Simulation summary

| Compound | Space group | Case | Theory | IP [eV] | measured |
|---|---|---|---|---|---|
| vacancy-ordered double perovskite K2PtBr6 | Fm-3m | (111) surface, 18.3 Å film | PW91 | 6.34 | - |
| alpha-SnO | P4/nmm | two-dimensional crystal, 1-layer-thick film | LDA | 5.77 | SnO (P4/nmm): ionisation energy = 4.65 eV (film, p-type, measured in air, photoelectron spectroscopy in air) |
| Al3As2Sb | Imm2 | (100) surface, 8.3 Å film | rSCAN | 5.50 | - |
| orthorhombic ordered Sn$_{0.5}$Ge$_{0.5}$O$_{2}$ | Cmmm | (010) face, 13.1 Å thick film | PBE+D3 | 7.37 | - |